Computed values

NaHgCl3 (Pm-3m) was studied in TPSS, where its density of states within about 0.2 eV of the Fermi level equals 0.059 states/eV per atom.
Within r²SCAN, trigonal AlScN2 (P3m1, no. 156) is found to have a lowest optical phonon at the zone centre (negative if imaginary) of 212.8 cm⁻¹, a mean electronic relative permittivity of 5.393, a long-wavelength refractive index (mean over directions) of 2.322 and a birefringence (extraordinary less ordinary index) of -0.013.
Within LDA, orthorhombic NiCoSrBaO5 (Pmmm, no. 47) (at p = 6 GPa) is found to have a net magnetic moment of 0.4 μB per atom.
A sheet of GaSe (on the lattice of GaTe) was studied in HSE06, where its calculated band gap equals 1.7 eV.